Computed values

At the DFT-r2SCAN level, Ti4C2SbS (space group P-6m2) shows a stiffness matrix element C11 of 268 GPa, a stiffness matrix element C12 of 125 GPa, a stiffness matrix element C13 of 95.3 GPa, a stiffness matrix element C33 of 302 GPa and a stiffness matrix element C44 of 116 GPa.
At the DFT-r2SCAN level, CaLaMgNbO6 (space group Cm) shows a stiffness matrix element C11 of 254 GPa, a stiffness matrix element C12 of 85.0 GPa, a stiffness matrix element C13 of 105 GPa, a stiffness matrix element C22 of 267 GPa, a stiffness matrix element C23 of 91.3 GPa and a stiffness matrix element C33 of 290 GPa.
At the DFT-r2SCAN level, Co5Si (space group Cmmm) shows a stiffness matrix element C44 of 57.3 GPa, a stiffness matrix element C55 of 158 GPa and a stiffness matrix element C66 of 156 GPa.
At the DFT-r2SCAN level, PdRh3Te6 (space group R3) shows a stiffness matrix element C15 of 0.8 GPa.
At the DFT-r2SCAN level, ScTaNb2C4 (space group P2/m) shows a stiffness matrix element C44 of 225 GPa, a stiffness matrix element C55 of 224 GPa, a stiffness matrix element C66 of 208 GPa, a stiffness matrix element C15 of -30.4 GPa, a stiffness matrix element C25 of 28.7 GPa and a stiffness matrix element C35 of -4.2 GPa.
At the DFT-r2SCAN level, CaSc2Se4 (space group Cmcm) shows a stiffness matrix element C44 of 26.9 GPa, a stiffness matrix element C55 of 30.1 GPa and a stiffness matrix element C66 of 47.8 GPa.
At the DFT-r2SCAN level, LaSc5Ag4 (space group P4/mmm) shows a stiffness matrix element C11 of 100 GPa, a stiffness matrix element C12 of 51.5 GPa, a stiffness matrix element C13 of 49.7 GPa, a stiffness matrix element C33 of 88.3 GPa, a stiffness matrix element C44 of 39.9 GPa and a stiffness matrix element C66 of 38.5 GPa.
At the DFT-r2SCAN level, AgCu3S2 (space group Ibam) shows a stiffness matrix element C11 of 77.5 GPa, a stiffness matrix element C12 of 52.8 GPa, a stiffness matrix element C13 of 69.5 GPa, a stiffness matrix element C22 of 54.0 GPa, a stiffness matrix element C23 of 63.0 GPa and a stiffness matrix element C33 of 92.9 GPa.
At the DFT-r2SCAN level, Ba3B6O11F2 (space group P21) shows a stiffness matrix element C44 of 64.5 GPa, a stiffness matrix element C55 of 56.1 GPa, a stiffness matrix element C66 of 44.6 GPa, a stiffness matrix element C15 of 22.5 GPa, a stiffness matrix element C25 of 9.0 GPa and a stiffness matrix element C35 of 5.8 GPa.
At the DFT-r2SCAN level, MoAs2S (space group C2/m) shows a stiffness matrix element C46 of -6.4 GPa.
According to r2SCAN+rVV10, rock salt manganese(II) telluride (space group Fm-3m) has a stiffness matrix element C11 of 117 GPa, a stiffness matrix element C12 of 28.9 GPa and a stiffness matrix element C44 of 30.7 GPa.
According to r2SCAN+rVV10, VO(S2O7)(SO4) (space group P-1) has a stiffness matrix element C44 of 6.9 GPa, a stiffness matrix element C55 of 35.3 GPa, a stiffness matrix element C66 of 13.4 GPa, a stiffness matrix element C14 of -2.3 GPa, a stiffness matrix element C15 of -7.1 GPa and a stiffness matrix element C16 of -7.0 GPa.
At the DFT-r2SCAN level, HoNiC2 (space group Amm2) shows a stiffness matrix element C44 of 144 GPa, a stiffness matrix element C55 of 97.0 GPa and a stiffness matrix element C66 of 88.8 GPa.
At the r2SCAN+rVV10 level, La3HfAs4 (space group Cmmm) shows a stiffness matrix element C11 of 148 GPa, a stiffness matrix element C12 of 28.5 GPa, a stiffness matrix element C13 of 78.6 GPa, a stiffness matrix element C22 of 202 GPa, a stiffness matrix element C23 of 25.4 GPa and a stiffness matrix element C33 of 147 GPa.
According to DFT-r2SCAN, Sc2Ru4Ga3 (space group C2/m) has a stiffness matrix element C11 of 264 GPa, a stiffness matrix element C12 of 126 GPa, a stiffness matrix element C13 of 121 GPa, a stiffness matrix element C22 of 259 GPa, a stiffness matrix element C23 of 94.8 GPa and a stiffness matrix element C33 of 271 GPa.
According to DFT-r2SCAN, BaMgZnGa2 (space group I-4m2) has a stiffness matrix element C11 of 91.2 GPa, a stiffness matrix element C12 of 19.2 GPa, a stiffness matrix element C13 of 30.2 GPa, a stiffness matrix element C33 of 77.7 GPa, a stiffness matrix element C44 of 40.4 GPa and a stiffness matrix element C66 of 29.2 GPa.
At the DFT-r2SCAN level, Rb3Ta(O2)4 (space group I-42m) shows a stiffness matrix element C11 of 77.9 GPa, a stiffness matrix element C12 of 25.4 GPa, a stiffness matrix element C13 of 15.9 GPa, a stiffness matrix element C33 of 48.8 GPa, a stiffness matrix element C44 of 11.0 GPa and a stiffness matrix element C66 of 13.5 GPa.
At the r2SCAN+rVV10 level, SbAs3 (space group R3m) shows a stiffness matrix element C11 of 127 GPa, a stiffness matrix element C12 of 43.0 GPa, a stiffness matrix element C13 of 28.6 GPa, a stiffness matrix element C33 of 35.4 GPa, a stiffness matrix element C44 of 37.5 GPa and a stiffness matrix element C14 of 23.3 GPa.
At the DFT-r2SCAN level, MgHf2Ir3 (space group P4/mmm) shows a stiffness matrix element C11 of 289 GPa, a stiffness matrix element C12 of 94.6 GPa, a stiffness matrix element C13 of 144 GPa, a stiffness matrix element C33 of 238 GPa, a stiffness matrix element C44 of 88.5 GPa and a stiffness matrix element C66 of 87.6 GPa.
At the DFT-r2SCAN level, Zr10Si3Sb3 (space group P-62m) shows a stiffness matrix element C11 of 202 GPa, a stiffness matrix element C12 of 118 GPa, a stiffness matrix element C13 of 53.4 GPa, a stiffness matrix element C33 of 239 GPa and a stiffness matrix element C44 of 42.7 GPa.
At the DFT-r2SCAN level, Fe6Ni5Pd (space group Cmmm) shows a stiffness matrix element C44 of 111 GPa, a stiffness matrix element C55 of 112 GPa and a stiffness matrix element C66 of 137 GPa.
At the r2SCAN+rVV10 level, Cu3Ga3Te4Se2 (space group Cc) shows a stiffness matrix element C44 of 33.1 GPa, a stiffness matrix element C55 of 25.6 GPa, a stiffness matrix element C66 of 25.4 GPa, a stiffness matrix element C15 of -0.3 GPa, a stiffness matrix element C25 of 10.3 GPa and a stiffness matrix element C35 of -10.1 GPa.
At the DFT-r2SCAN level, Mn3CoP4 (space group Pm) shows a stiffness matrix element C46 of -5.8 GPa.
According to DFT-r2SCAN, CaScPt2Zn (space group I-4m2) has a stiffness matrix element C11 of 113 GPa, a stiffness matrix element C12 of 81.1 GPa, a stiffness matrix element C13 of 85.5 GPa, a stiffness matrix element C33 of 181 GPa, a stiffness matrix element C44 of 24.2 GPa and a stiffness matrix element C66 of 46.5 GPa.